Mo((CH3)3CN)2Cl2 adsorbed on Mo(110) precovered with 14.3 Al per nm², 1.75 nm² cell | optB88-vdW//rev-vdW-DF2 (remark: the same calculation in rev-vdW-DF2 missed its lab check on clean surfaces; an adsorbed state may be short-lived; it may split as it lands; the clean surface was searched harder than the layer) | ΔE_ads relative to the clean surface (positive = weaker adsorption): 2.81 eV
Pca2₁ ZrO2 with La on 9.38% and V on 9.38% of the cation sites, stress-free, one quasi-random Zr26La3V3O64 cell, uniform polarization reversal with oxygen crossing the cation planes, through Pbcm | GGA-PBEsol (remark: not checked against measurements; the polar phase is strongly distorted) | energy barrier to polarisation reversal, ΔE_b: 95.5 meV per formula unit | energy of the polarization-reversed state with respect to the starting state, for a fixed dopant arrangement: 17.5 meV per formula unit | half the switched polarization along c: 83.2 μC/cm2
SiCl3 adsorbed on Si-terminated Mo3Si(110) precovered with 11.8 O per nm², 1.35 nm² cell | r2SCAN+rVV10//rev-vdW-DF2 (remark: the same calculation in rev-vdW-DF2 missed its lab check on clean surfaces; the surface itself rearranges; the layer has a lower arrangement that the search missed) | reaction energy to form it from the gases HCl, SiH4 and H2: -3.33 eV
Si, defect pair of In on a lattice site and Cr at an interstitial site (In(Si)–Cr(i)), charge +1, spin 2, about Cs symmetry, nucleus: Si with 3 Si at 2.34 to 2.37 Å, 1 In at 2.58 Å and 1 Cr at 2.85 Å, 2.85 Å from the atom with the most spin | r2SCAN on HSE06 geometries (remark: the isotropic part lacks core polarization) | A_iso(²⁹Si): -4.85 MHz | axial component b of the ²⁹Si hyperfine tensor (A∥ = a + 2b): -2.18 MHz
amorphous In-Zn oxide (In:Zn = 1:2), In atom (bonded to 4 O and 1 H; to 5 O without the defect; 1.95 Å from the defect) at an O vacancy holding one H (charge +1; as H on metal; the missing O was bonded to 2 In and 2 Zn; nearest metals Zn at 1.9 Å, In at 2.1 Å, In at 2.2 Å, Zn at 2.7 Å and Zn at 3.4 Å) | r²SCAN (remark: not checked against measurements; a learned potential made the glass; includes a lasting rearrangement of the glass; without the cell's charged background, about 0.2 eV higher per unit of positive charge; with the core hole its sign may differ) | In 1s binding energy shift in the initial-state approximation, relative to the In mean in the pristine film: 0.41 eV | In 1s BE shift (initial state only, same atom, defective minus pristine): 0.16 eV
the aqueous cleavage of the Ta-O bond of TaO(OH)2-OTaO(OH)2 (a cluster model of Ta2O5) by H3PO4, 1 further explicit water, etchant at 1 mol/L, a path on which the metal first binds the new group | ωB97M-V/SMD//B3LYP-D4 (remark: this method missed its lab check; in ωB97M-V/SMD it lies below a neighboring minimum, so is no barrier from that side; includes the metal's uptake of water; the metal may hold too few waters; forms with a further bridge, which can be much lower, were left out) | free energy of the Ta–O bond-forming transition state TS1 relative to the isolated reactants at 25 °C: -41.0 kJ mol⁻¹
β-Ga2O3 [C2/m], F on O's site next to Mg on Ga's site, charge +1, spin 1/2, on the O site with 3 Ga at a mean 1.91 Å and the Ga site with 6 O at a mean 2.00 Å, about C1 symmetry, nucleus: Mg with 5 O at 1.96 to 2.13 Å and 1 F at 2.11 Å, part of the defect, 2.13 Å from the atom with the most spin | PBEsol on HSE06 geometries | magnesium-25 quadrupole coupling constant eQV_zz/h: -8.84 MHz | ∫(ρ↑ − ρ↓) dV over the atom's Voronoi cell: -0.003 electrons
adsorbate-free θ-phase TaN(0001) with Ta as the top layer, ordered monolayer of the amine C4H11N (R-NH2 → RNH2*, R = butyl), 3.84 molecules per nm², 2 per cell | rev-vdW-DF2 (remark: this kind of calculation missed its lab check; such tilts were far too large) | average angle between the molecular tails and the surface normal: 45.5 °
single Sn adatom on the bare wurtzite ZnO(10-10) surface, unreacted with the surface | HSE06+D3(BJ)//r2SCAN+rVV10 (remark: the same calculation in r2SCAN+rVV10 missed its lab check; rests on an intact structure that is metastable against reacting with the surface) | atomic binding energy to the surface, referenced to the atom in vacuum (positive if bound): 2.29 eV
nitrogen on the oxygen site near the interface of a-Al2O3 on a-InGaZn4O7, 2.3 Å into the amorphous Al2O3 from interface 1, at a site bonded to 4 Al | r²SCAN (remark: one site in one model; a metastable level in HSE06; the glass itself may hold the carrier; includes a wider rearrangement of the stack; not converged with the cell's size; its depth differs with its charge; the same calculation in HSE06 missed its lab check) | +2/+1 CTL referenced to the VBM of amorphous InGaZn4O7: 0.67 eV
F at the (20-21)[1-210] symmetric tilt grain boundary in hcp Ru, one solute atom per 0.72 nm² | RPBE (remark: only its sign in r2SCAN was checked against measurements) | Rice-Wang change in work of separation per solute atom, solute left in its as-cleaved position (negative if embrittling): -2.96 eV
Hf(MeCp)2 adsorbed on Si-terminated HfSi(210) (axes b < c < a) | rev-vdW-DF2 | shortest Hf-Si distance (adsorbate Hf, surface Si): 2.71 Å | shortest bond from adsorbate Hf to surface Hf: 3.62 Å | shortest C-Hf distance (adsorbate C, surface Hf): 2.64 Å | shortest H-Hf distance (adsorbate H, surface Hf): 2.20 Å | maximum Hf–C bond distance in the adsorbate: 2.58 Å | longest carbon-carbon bond length in the adsorbate: 1.50 Å
4H-SiC [P63mc], Cl on C's site next to Ti on Si's site, 4H polytype, charge 0, spin 1/2, on the quasi-cubic site of C and the quasi-cubic site of Si, about Cs symmetry, nucleus: Si with 3 C at 1.82 to 1.84 Å and 1 Cl at 2.24 Å, 3.84 Å from the atom with the most spin, mean of 2 alike | DD-PBE0 on HSE06 geometries (remark: the ground state is unsure; the isotropic part lacks core polarization) | A_iso(²⁹Si): -14.0 MHz | axial component b of the ²⁹Si hyperfine tensor (A∥ = a + 2b): -1.37 MHz
Mg diffusion along the Σ5 twist grain boundary on the (001) plane of fcc Al | RPBE (remark: the same calculation in r2SCAN missed its lab check) | segregation energy referenced to the solute's lowest-energy site in bulk Al (negative values favor segregation): -0.21 eV
GaN, defect pair of As at the N position and F at the N position (As(N)–F(N)), charge +2, Cs symmetry, atom: the defect's F, with 4 Ga as neighbours | HSE06 at r2SCAN's lattice | Einstein frequency along the stiffest axis (all other atoms fixed, 72-site supercell, single k-point): 263 cm-1
polar orthorhombic (Pca21) Hf0.5Zr0.5O2 with Ba on 3.12% of the cation sites and compensating vacancies on 1.56% of the O sites, (111) film at 0% biaxial strain, one quasi-random Zr16Hf15BaO63 cell, uniform polarization reversal with the polar and spacer layers swapping roles | r²SCAN (remark: the same calculation in r2SCAN+rVV10 missed its lab check; real films switch at far lower fields) | ideal coercive field from the steepest point of the switching energy profile, forward: 11.8 MV/cm | intrinsic coercive field from the maximum slope of the switching path, backward: 10.1 MV/cm
amorphous In-Ga-Zn oxide (In:Ga:Zn = 3:1:2), In atom (bonded to 5 O; 2.58 Å from the defect) at an O vacancy (charge +2; the missing O was bonded to 3 In; nearest metals In at 2.5 Å, In at 2.6 Å, In at 3.0 Å, Zn at 3.2 Å and Zn at 3.4 Å) | LAK on r2SCAN geometries (remark: such values missed their lab check, which had only other elements; a learned potential made the glass) | ¹¹⁵In quadrupolar coupling constant C_Q: -189 MHz
clean Ni(110) surface, recoil ejection of Ni from the surface, kick along the outward normal to the Ni atom, which has 7 Ni-Ni bonds to the surface and is outermost, 0.68 nm² cell at 0 K, one trajectory after a recoil of 5.728 eV | r2SCAN molecular dynamics | normal component of the Ni kinetic energy after 13.68 fs: 4.88 eV | normal component of the Ni kinetic energy after 25.4 fs: 3.90 eV | normal component of the Ni kinetic energy after 41.56 fs: 2.78 eV | normal component of the Ni kinetic energy after 60.96 fs: 1.87 eV | normal component of the Ni kinetic energy after 80.51 fs: 1.29 eV | normal component of the Ni kinetic energy after 109.64 fs: 0.79 eV
bare (10-10) face of AlN, surface Al atom (bonded to 3 N, and to O of the adsorbate; level with the adsorbate-free surface's top heavy atom; Al-N 1.78 to 1.87 Å, Al-adsorbate O 1.97 Å) beside intact adsorbed CoCp(CO)2, coverage 1.08 per nm² | PBEsol ΔSCF on r2SCAN+rVV10 geometries (remark: its lab check passed, but had no case like this; its calibration, in a metal, may not carry over) | E_B(Al 2p3/2) (adsorbate-free surface E_vac = 0, calibrated to one experimental line): 78.03 eV
F occupying the oxygen site in amorphous 1:1:2 In-Ga-Zn oxide, at an O site originally bonded to Ga at 1.79 Å, Ga at 1.85 Å, Zn at 1.94 Å | HISS (remark: a learned potential made the glass; not checked against measurements; one site in one model; one of its charges may have a lower form; it settled at another place or with other bonds) | charge-state transition level (+/-) under the CBM: -0.63 eV
diamond (C), Si-vacancy complex (Si(C)–Va(C)), charge -1, spin 1/2, about C2h symmetry, nucleus: C with 4 C at 1.53 to 1.55 Å, 2.46 Å from the atom with the most spin, mean of 4 alike | DD-PBE0 on HSE06 geometries | isotropic ¹³C hyperfine coupling constant: 7.63 MHz | axial component b of the carbon-13 hyperfine tensor (A∥ = a + 2b): 2.07 MHz | ∫(ρ↑ − ρ↓) dV over the atom's Voronoi cell: 0.014 electrons
BAs (F-43m) with 6.25% of the B atoms replaced by Mg (2.3×10²¹ cm⁻³), periodic array of neutral dopants, at the undoped r2SCAN lattice, no spin-orbit coupling | LAK on r2SCAN geometries (remark: the same calculation in HSE06 missed its lab check) | rigid-band optical mass of the undoped host at the same hole density: 0.388 m_e | unscreened plasmon energy of the undoped host at matched hole density in the rigid-band approximation (RBA): 2.85 eV
ZrHfO4 [Pc, No. 7], defect pair of F at the O position and La at the Hf position (F(O)–La(Hf)), polar orthorhombic phase, Hf and Zr in alternate (001) planes, charge 0, on the O site with 2 Hf at 2.04 to 2.13 Å and 1 Zr at 2.17 Å | r²SCAN (remark: such values missed their lab check) | initial-state O 1s ΔBE referenced to the defect-free host (1 atom, distance to defect center 3.3 Å, algebraic minimum over 2 nonequivalent sites at that distance): -0.11 eV | initial-state O 1s core-level binding energy shift relative to the pristine crystal, averaged over 2 atoms at 3.3 Å from the defect center (higher value of 2 inequivalent site types at that distance): 0.01 eV | O 1s binding energy shift relative to defect-free bulk in the initial-state approximation (single atom 3.4 Å from the defect centre): -0.16 eV | O 1s binding energy shift relative to defect-free bulk in the initial-state approximation (single atom 3.7 Å from the defect centre): 0.02 eV | O 1s binding energy shift relative to defect-free bulk in the initial-state approximation (single atom 3.9 Å from the defect centre): -0.04 eV | initial-state O 1s BE shift vs. the perfect crystal (avg. of 2 atoms, 4.9 Å from defect center): 0.23 eV
tetragonal (P42/nmc) ZrO2 with Y on 6.25% of the cation sites and W on 3.12% of the cation sites, stress-free, one quasi-random Zr29Y2WO64 cell | r2SCAN+rVV10 (remark: not checked against measurements) | average high-frequency dielectric constant ε_∞: 5.07